Simulation summary

Ni4SrO8 (R-3m, #166), gap: HSE06, wavelength: 341, period: 93, width: 28, height: 140 by r²SCAN+U with the gap of HSE06, with independent particles => 341 nm refractive index (RI) of the film 3.25, 341 nm k value of the film 1.12